Compound  Space group  System  Method  Result
CoFe5  P-3m1, #164  (11-20) slab, 7.9 Å thick  vdW-DF2  density of states within about 0.2 eV of the Fermi level 1.120 states/eV per atom; spin polarisation near the Fermi level 3.42 %; largest spin moment on one atom 2.527 μB
CoSc4Sb  C2/c, #15  neutral V_Sc defect (12-fold site), vs. pure elements, 24 atoms/cell  PET-OMAD-S (machine-learned potential)  defect formation energy 1.9 eV